Computed values

Within HSE06, a Mn-on-Ga substitution in monoclinic GaInO4Zn (space group P2/m, #10) (Ga/Zn row ordering, q = +1, S = 3/2, near-Cs symmetry) is found to have a total net spin on gallium atoms of 0.02 electrons, a total net spin on indium atoms of 0.01 electrons, a total net spin on manganese atoms of 2.93 electrons, a total net spin on oxygen atoms of 0.03 electrons and a total net spin on zinc atoms of 0.00 electrons.